Calculated properties

MACE-MPA-0 (machine-learned potential) run on B3 AlSb, (110)-oriented surface, t_film = 4.4 Å finished: specific surface energy = 0.46 J m-2
WC run on SiGe2N4 (P21/m), (010)-oriented surface, t_film = 4.5 Å (remark: doubtful: it includes the strain energy of another functional's geometry) finished: specific surface energy = 2.43 J m-2
DFT (LDA) run on TiAs2 (Pnnm), (010) surface, 16.4 Å film (remark: doubtful: it includes the strain energy of another functional's geometry) finished: specific surface energy = 1.28 J m-2
MACE-MPA-0 (machine-learned potential) run on AuCuSn2 (Pnnm), (100)-oriented surface, t_film = 10.5 Å finished: specific surface energy = 0.74 J m-2
DFT-PBEsol run on Y2Ni2Al (Immm), (100)-oriented surface, t_film = 4.1 Å finished: specific surface energy = 1.47 J m-2
PET-MAD-S 1.6 (machine-learned potential) run on YSeH (P-6m2), (11-20)-oriented surface, t_film = 9.5 Å finished: specific surface energy = 1.09 J m-2
PET-OMAD-S (machine-learned potential) run on Au3AgIn (P3m1), (11-20)-oriented surface, t_film = 4.6 Å finished: specific surface energy = 0.86 J m-2
DFT-PBEsol run on Sc2TiSiO7 (Cm), (010)-oriented surface, t_film = 8.7 Å finished: specific surface energy = 1.26 J m-2
PBE+D3(BJ) run on InGa2As3 (Imm2), (100)-oriented surface, t_film = 6.1 Å (remark: doubtful: it includes the strain energy of another functional's geometry) finished: specific surface energy = 0.76 J m-2
PET-MAD-S 1.6 (machine-learned potential) run on hexagonal Ni3Sn, (0001)-oriented surface, t_film = 10.6 Å finished: specific surface energy = 1.65 J m-2
PET-OMat-S (machine-learned potential) run on AuCuIn2 (P-3m1), (10-10) surface, 3.6 Å film finished: specific surface energy = 0.58 J m-2
optB88-vdW run on TlBiSeTe (R3m), (11-20)-oriented surface, t_film = 4.4 Å (remark: doubtful: it includes the strain energy of another functional's geometry) finished: specific surface energy = 0.36 J m-2
DFT-PBEsol run on VPtNi (Pmmm), (110)-oriented surface, t_film = 4.3 Å finished: specific surface energy = 2.23 J m-2
PET-OMAD-S (machine-learned potential) run on alpha-Pt2Si, (100)-oriented surface, t_film = 7.9 Å (remark: doubtful) finished: specific surface energy = 1.63 J m-2
optB88-vdW run on ordered Ta0.5Nb0.5 (Cmmm), (010)-oriented surface, t_film = 9.3 Å (remark: doubtful: it includes the strain energy of another functional's geometry) finished: specific surface energy = 2.40 J m-2
EAM (force field) run on CuAl7 (R-3m), (11-20)-oriented surface, t_film = 4.3 Å finished: specific surface energy = 1.20 J m-2
DFT-PBE run on TiCoSi (Pnma), (100)-oriented surface, t_film = 6.1 Å finished: specific surface energy = 2.59 J m-2
DFT-r2SCAN run on TiGe2O6 (C2), (001)-oriented surface, t_film = 17.3 Å (remark: doubtful: it includes the strain energy of another functional's geometry) finished: specific surface energy = 0.64 J m-2
SevenNet-0 (machine-learned potential) run on ordered TaW0.5Mo0.5 (Immm), (010)-oriented surface, t_film = 9.2 Å finished: specific surface energy = 2.50 J m-2
MEAM (force field) run on CoCu2 (I4/mmm), (100)-oriented surface, t_film = 4.9 Å finished: specific surface energy = 1.57 J m-2
DFT-PBEsol run on L10 NiFe, (110)-oriented surface, t_film = 5.2 Å finished: specific surface energy = 2.73 J m-2
DFT (LDA) run on AlCu (C2/m), (001)-oriented surface, t_film = 4.3 Å (remark: doubtful: it includes the strain energy of another functional's geometry) finished: specific surface energy = 1.40 J m-2
DFT-PBEsol run on Ba3Al2Si2 (Immm), (010)-oriented surface, t_film = 10.0 Å finished: specific surface energy = 0.75 J m-2
DFT-PBE run on Hf2CO (R-3m), (10-10)-oriented surface, t_film = 4.7 Å (remark: doubtful: it includes the strain energy of another functional's geometry) finished: specific surface energy = 2.29 J m-2